AlN (aluminum nitride) [P6_3mc], ordered alloy with carbon at a site fraction x = 1/8 on the aluminum sublattice, wurtzite structure, neutral Al7CN8 cell of symmetry P3m1, in tension along [0001], other stresses relaxed by HSE06 on r2SCAN geometries (remark: not checked against measurements; earlier instabilities weren't tested) -> ideal strength in tension, estimated at the strain where the r2SCAN stress peaks 30.5 GPa
perfect crystal of bcc Mo, pulled normal to (112) at 0 K with the lateral lattice held and no shear, in its smallest cell, which allows no slip by DFT (PBEsol) (remark: not checked against measurements) -> ideal strength in tension, taken as the highest normal stress 45.5 GPa
Si (silicon) [Fd-3m], ordered alloy with titanium at a site fraction x = 1/16 on the silicon sublattice, neutral Si15Ti cell of symmetry F-43m, in tension along [111], other stresses relaxed by r2SCAN meta-GGA (remark: not checked against measurements; earlier instabilities weren't tested) -> ideal tensile strength σ_ideal at the first Cauchy stress maximum 18.1 GPa, nominal tensile strain at the stress maximum 18.4 %, relative change in theoretical tensile strength σth vs. the pure host -15.3 %
Ru (ruthenium) [P6_3/mmc], under a constant hydrostatic tension of 2 GPa, in tension along [2-1-10], other stresses relaxed, stress and strain counted from the hydrostatic state by DFT (PBEsol) (remark: not checked against measurements) -> ideal tensile strength σ_ideal at the first Cauchy stress maximum 31.4 GPa, nominal tensile strain at the stress maximum 12.5 %